[ωB97X-D3(BJ) (ωB97X-V for some structures)] gas-phase ligand-exchange reaction MoI₄ + SiH₂Cl₂ → MoHI₃ + SiHCl₂I: activation entropy at 298 K and 1 bar (from separated reactants, triplet path) = -169.8 J/(mol K), zero-point contribution to the activation enthalpy (from separated reactants, triplet path) = 2.1 kJ/mol
[ωB97X-D3(BJ)] the gas-phase abstraction Al(C2H5)3 + O → Al(CH3CH)(C2H5)2 + OH: activation entropy at 298 K and 1 bar (from separated reactants, triplet path) = -110.6 J/(mol K), zero-point contribution to the activation enthalpy (from separated reactants, triplet path) = -13.6 kJ/mol
[ωB97X-D3(BJ)] gas-phase protolysis SiH(N(CH3)2)3 + HCOOH → SiH(N(CH3)2)2(OCHO) + HN(CH3)2: activation entropy at 298 K and 1 bar (from separated reactants, singlet path) = -192.4 J/(mol K), zero-point contribution to the activation enthalpy (from separated reactants, singlet path) = 4.4 kJ/mol
[ωB97X-D3(BJ)] gas-phase oxidative addition NbCp(CO)3 + H2O → NbHCp(OH)(CO)3: activation entropy at 298 K and 1 bar (from separated reactants, singlet path) = -149.6 J/(mol K), zero-point contribution to the activation enthalpy (from separated reactants, singlet path) = -4.3 kJ/mol
[ωB97X-D3(BJ)] gas-phase ligand exchange via proton transfer HfCl₄ + HN(CH₃)₂ → Hf(N(CH₃)₂)Cl₃ + HCl: activation entropy at 298 K and 1 bar (from separated reactants, singlet path) = -144.2 J/(mol K), zero-point contribution to the activation enthalpy (from separated reactants, singlet path) = -8.9 kJ/mol
[ωB97X-D3(BJ)] gas-phase ligand exchange between V(N(CH₃)₂)4 and SiH₄ yielding V(N(CH₃)₂)3(SiH₃) and HN(CH₃)₂: activation entropy at 298 K and 1 bar (from separated reactants, doublet path) = -114.4 J/(mol K), zero-point contribution to the activation enthalpy (from separated reactants, doublet path) = -0.8 kJ/mol
[ωB97X-D3(BJ)] Ni(dmap)2 + CH₃ → Ni(CH₃N(CH₃)CH₂C(CH₃)O)(dmap) + CH₄ in the gas phase, dmap: 1-dimethylamino-2-propoxide: activation entropy at 298 K and 1 bar (from separated reactants, doublet path) = -129.8 J/(mol K), zero-point contribution to the activation enthalpy (from separated reactants, doublet path) = -2.4 kJ/mol
[ωB97X-D3(BJ)] gas-phase ligand-exchange reaction Nb(C₂H₅)F₄ + Zn(C₂H₅)₂ → Nb(C₂H₅)₂F₃ + Zn(C₂H₅)F: activation entropy at 298 K and 1 bar (from separated reactants, singlet path) = -192.2 J/(mol K), zero-point contribution to the activation enthalpy (from separated reactants, singlet path) = 1.2 kJ/mol
[ωB97X-D3(BJ)] gas-phase protolysis TaH3Cp2 + CH3C(O)OH → TaH3(CH3C(O)O)Cp + CpH: activation entropy at 298 K and 1 bar (from separated reactants, singlet path) = -155.5 J/(mol K), zero-point contribution to the activation enthalpy (from separated reactants, singlet path) = -14.5 kJ/mol
[ωB97X-D3(BJ)] gas-phase silylation Co(tmeda)Cl2 + SiHCl3 → Co(SiCl3)(tmeda)Cl + HCl, tmeda: tetramethylethylenediamine: activation entropy at 298 K and 1 bar (from separated reactants, quartet path) = -176.2 J/(mol K), zero-point contribution to the activation enthalpy (from separated reactants, quartet path) = -4.0 kJ/mol
[ωB97X-D3(BJ)] the gas-phase protolysis WOCl4 + CH3SH → WO(CH3S)Cl3 + HCl: activation entropy at 298 K and 1 bar (from separated reactants, singlet path) = -169.3 J/(mol K), zero-point contribution to the activation enthalpy (from separated reactants, singlet path) = -4.0 kJ/mol
[ωB97X-D3(BJ)] gas-phase ligand-exchange reaction Si(OCH₃)₄ + GeH₄ → SiH(OCH₃)₃ + GeH₃OCH₃: activation entropy at 298 K and 1 bar (from separated reactants, singlet path) = -171.5 J/(mol K), zero-point contribution to the activation enthalpy (from separated reactants, singlet path) = 10.4 kJ/mol
[ωB97X-D3(BJ)] gas-phase protolysis MoH2(EtCp)2 + CH3OH → MoH(CH3O)(EtCp)2 + H2: activation entropy at 298 K and 1 bar (from separated reactants, singlet path) = -172.2 J/(mol K), zero-point contribution to the activation enthalpy (from separated reactants, singlet path) = -9.5 kJ/mol